## PtSbSe4 (space group C2/m)
r2SCAN+rVV10 results
volume-specific absorption cross-section σ_abs/V of a small sphere in H₂O (400–700 nm): 8.5 μm²/μm³
volume-specific absorption cross-section σ_abs/V of a small sphere in H₂O (700–1350 nm): 3.1 μm²/μm³

## Rh3CuAl4 (space group Pmmm)
r2SCAN results
volume-specific absorption cross-section σ_abs/V of a small sphere in H₂O (400–700 nm): 24 μm²/μm³
volume-specific absorption cross-section σ_abs/V of a small sphere in H₂O (700–1350 nm): 5.9 μm²/μm³

## Au2AlSn (space group P21/m)
r2SCAN results
volume-specific absorption cross-section σ_abs/V of a small sphere in H₂O (400–700 nm): 10 μm²/μm³
volume-specific absorption cross-section σ_abs/V of a small sphere in H₂O (700–1350 nm): 2.5 μm²/μm³

## Mo2Ir3Zn (space group P4/mmm)
r2SCAN results
volume-specific absorption cross-section σ_abs/V of a small sphere in H₂O (400–700 nm): 8.5 μm²/μm³
volume-specific absorption cross-section σ_abs/V of a small sphere in H₂O (700–1350 nm): 3.8 μm²/μm³

## Ca2YNi4Ga2 (space group C2/m)
r2SCAN results
volume-specific absorption cross-section σ_abs/V of a small sphere in H₂O (400–700 nm): 23 μm²/μm³
volume-specific absorption cross-section σ_abs/V of a small sphere in H₂O (700–1350 nm): 6.4 μm²/μm³

## La2Ir4CuSi3 (space group P-4m2)
r2SCAN results
volume-specific absorption cross-section σ_abs/V of a small sphere in H₂O (400–700 nm): 15 μm²/μm³
volume-specific absorption cross-section σ_abs/V of a small sphere in H₂O (700–1350 nm): 4.5 μm²/μm³

## SrZn2GaAl (space group Imm2)
r2SCAN results
volume-specific absorption cross-section σ_abs/V of a small sphere in H₂O (400–700 nm): 14 μm²/μm³
volume-specific absorption cross-section σ_abs/V of a small sphere in H₂O (700–1350 nm): 7.7 μm²/μm³

## LaPdPtGa (space group P-6m2)
r2SCAN results
volume-specific absorption cross-section σ_abs/V of a small sphere in H₂O (400–700 nm): 21 μm²/μm³
volume-specific absorption cross-section σ_abs/V of a small sphere in H₂O (700–1350 nm): 6.1 μm²/μm³

## Sc2Pt3AuSi4 (space group P-4m2)
r2SCAN results
volume-specific absorption cross-section σ_abs/V of a small sphere in H₂O (400–700 nm): 15 μm²/μm³
volume-specific absorption cross-section σ_abs/V of a small sphere in H₂O (700–1350 nm): 8.2 μm²/μm³

## TiNi5Ga2 (space group I4/mmm)
r2SCAN results
volume-specific absorption cross-section σ_abs/V of a small sphere in H₂O (400–700 nm): 11 μm²/μm³
volume-specific absorption cross-section σ_abs/V of a small sphere in H₂O (700–1350 nm): 3.3 μm²/μm³

## HfPd7P2 (space group I4/mmm)
r2SCAN results
volume-specific absorption cross-section σ_abs/V of a small sphere in H₂O (400–700 nm): 15 μm²/μm³
volume-specific absorption cross-section σ_abs/V of a small sphere in H₂O (700–1350 nm): 4.8 μm²/μm³

## BaMgAg2Au (space group Imm2)
r2SCAN results
volume-specific absorption cross-section σ_abs/V of a small sphere in H₂O (400–700 nm): 36 μm²/μm³
volume-specific absorption cross-section σ_abs/V of a small sphere in H₂O (700–1350 nm): 4.2 μm²/μm³

## SrAgAl (space group P21/c)
r2SCAN results
volume-specific absorption cross-section σ_abs/V of a small sphere in H₂O (400–700 nm): 29 μm²/μm³
volume-specific absorption cross-section σ_abs/V of a small sphere in H₂O (700–1350 nm): 4.6 μm²/μm³

## BaSrAs4 (space group Pm)
r2SCAN+rVV10 results
volume-specific absorption cross-section σ_abs/V of a small sphere in H₂O (400–700 nm): 9.1 μm²/μm³
volume-specific absorption cross-section σ_abs/V of a small sphere in H₂O (700–1350 nm): 3.5 μm²/μm³

## Ni4CdP3 (space group Imm2)
r2SCAN results
volume-specific absorption cross-section σ_abs/V of a small sphere in H₂O (400–700 nm): 16 μm²/μm³
volume-specific absorption cross-section σ_abs/V of a small sphere in H₂O (700–1350 nm): 4.7 μm²/μm³

## V4Ge2C (space group Pbam)
r2SCAN results
volume-specific absorption cross-section σ_abs/V of a small sphere in H₂O (400–700 nm): 14 μm²/μm³
volume-specific absorption cross-section σ_abs/V of a small sphere in H₂O (700–1350 nm): 4.3 μm²/μm³

## BaPdAs (space group I41md)
r2SCAN+rVV10 results
volume-specific absorption cross-section σ_abs/V of a small sphere in H₂O (400–700 nm): 21 μm²/μm³
volume-specific absorption cross-section σ_abs/V of a small sphere in H₂O (700–1350 nm): 11 μm²/μm³

## YPdPt2Ga2 (space group P-3m1)
r2SCAN results
volume-specific absorption cross-section σ_abs/V of a small sphere in H₂O (400–700 nm): 23 μm²/μm³
volume-specific absorption cross-section σ_abs/V of a small sphere in H₂O (700–1350 nm): 4.7 μm²/μm³

## Rb2AcTa2O7 (space group I4/mmm)
r2SCAN results
volume-specific absorption cross-section σ_abs/V of a small sphere in H₂O (400–700 nm): 2.3 μm²/μm³
volume-specific absorption cross-section σ_abs/V of a small sphere in H₂O (700–1350 nm): 21 μm²/μm³

## NbPd14Sb (space group P4/mmm)
r2SCAN results
volume-specific absorption cross-section σ_abs/V of a small sphere in H₂O (400–700 nm): 13 μm²/μm³
volume-specific absorption cross-section σ_abs/V of a small sphere in H₂O (700–1350 nm): 3.3 μm²/μm³

## ScZr4As5 (space group Immm)
r2SCAN results
volume-specific absorption cross-section σ_abs/V of a small sphere in H₂O (400–700 nm): 15 μm²/μm³
volume-specific absorption cross-section σ_abs/V of a small sphere in H₂O (700–1350 nm): 12 μm²/μm³

## GaSnSe2 (space group I4/mcm)
r2SCAN+rVV10 results
volume-specific absorption cross-section σ_abs/V of a small sphere in H₂O (400–700 nm): 12 μm²/μm³
volume-specific absorption cross-section σ_abs/V of a small sphere in H₂O (700–1350 nm): 8.3 μm²/μm³

## Y2Rh2Ge (space group C2/c)
r2SCAN results
volume-specific absorption cross-section σ_abs/V of a small sphere in H₂O (400–700 nm): 16 μm²/μm³
volume-specific absorption cross-section σ_abs/V of a small sphere in H₂O (700–1350 nm): 5.1 μm²/μm³

## TiW3B4 (space group Pmm2)
r2SCAN results
volume-specific absorption cross-section σ_abs/V of a small sphere in H₂O (400–700 nm): 14 μm²/μm³
volume-specific absorption cross-section σ_abs/V of a small sphere in H₂O (700–1350 nm): 4.6 μm²/μm³

## BaYb2Sb2 (space group P-3m1)
r2SCAN+rVV10 results
volume-specific absorption cross-section σ_abs/V of a small sphere in H₂O (400–700 nm): 6.5 μm²/μm³
volume-specific absorption cross-section σ_abs/V of a small sphere in H₂O (700–1350 nm): 3.2 μm²/μm³

## Mg3Pd2Cu (space group Cmmm)
r2SCAN results
volume-specific absorption cross-section σ_abs/V of a small sphere in H₂O (400–700 nm): 28 μm²/μm³
volume-specific absorption cross-section σ_abs/V of a small sphere in H₂O (700–1350 nm): 1.4 μm²/μm³

## Ca2Pd3P (space group R-3m)
r2SCAN results
volume-specific absorption cross-section σ_abs/V of a small sphere in H₂O (400–700 nm): 27 μm²/μm³
volume-specific absorption cross-section σ_abs/V of a small sphere in H₂O (700–1350 nm): 6.1 μm²/μm³

## Mn4Ir2GaSi (space group P-4m2)
r2SCAN results
volume-specific absorption cross-section σ_abs/V of a small sphere in H₂O (400–700 nm): 9.9 μm²/μm³
volume-specific absorption cross-section σ_abs/V of a small sphere in H₂O (700–1350 nm): 3.6 μm²/μm³

## MgNi2Ga2 (space group P4/mbm)
r2SCAN results
volume-specific absorption cross-section σ_abs/V of a small sphere in H₂O (400–700 nm): 17 μm²/μm³
volume-specific absorption cross-section σ_abs/V of a small sphere in H₂O (700–1350 nm): 5.3 μm²/μm³

## BaSr4Mg (space group P4/mmm)
r2SCAN results
volume-specific absorption cross-section σ_abs/V of a small sphere in H₂O (400–700 nm): 52 μm²/μm³
volume-specific absorption cross-section σ_abs/V of a small sphere in H₂O (700–1350 nm): 8.8 μm²/μm³

## Nd5Sb3 (space group P63/mcm)
r2SCAN+rVV10 results
volume-specific absorption cross-section σ_abs/V of a small sphere in H₂O (400–700 nm): 14 μm²/μm³
volume-specific absorption cross-section σ_abs/V of a small sphere in H₂O (700–1350 nm): 7.4 μm²/μm³

## La2NiPd3Al4 (space group P-4m2)
r2SCAN results
volume-specific absorption cross-section σ_abs/V of a small sphere in H₂O (400–700 nm): 28 μm²/μm³
volume-specific absorption cross-section σ_abs/V of a small sphere in H₂O (700–1350 nm): 5.2 μm²/μm³